Simulation summary

compound, system, theory, remark, result
"freestanding HfO₂ membrane with (010) faces and 6 cation layers, derived from the polar oIII polymorph (Pca2_1)", "polar axis c, 2×1 cell, bare, doped with 2 N for O and 1 O vacancy per 53 Å² cell, dopants in the second cation layer at the face with the higher vacuum level before doping", LDA on r²SCAN+rVV10 geometries, the same calculation in r2SCAN+rVV10 missed its lab check; the doped film is only metastable with the dopants in the middle; includes a rearrangement of a face with the dopants in the middle, dopant segregation energy ΔE_seg from the middle of the film (negative when favoured) -0.068 eV per N
"SnS-type single-layer SnSiSSe (top sublayer Si + S, bottom sublayer Sn + Se)", "lowest form kept from a search in a 2×2 cell, on the polar form's lattice, space group P1", r²SCAN+rVV10, "not checked against measurements; only roughly relaxed, and may have returned to the polar or another known form", magnitude of the dipole potential step across it 1.01 V; thickness t between the top and bottom planes of atoms 3.43 Å
clean rutile GeO₂(110) surface, "etch step *GeF + HF(g) → *GeF-F + H (on 1 O) (HF splitting its H-F bond; once the site has reacted with 1 HF), 1.07 nm² cell", RPBE//r²SCAN+rVV10, not checked against measurements; sensitive to the slab's thickness, energy of adsorption before reaction (negative = favourable) -0.25 eV
"zinc blende ZnO doped with La on 8.33% of cation sites, charge-compensated by cation vacancies on 4.17% of cation sites", "stress-free, one quasi-random Zn42La4O48 cell", DFT (LDA), the same calculation in HSE06 missed its lab check, computed band-gap energy (counting any defect levels) 1.13 eV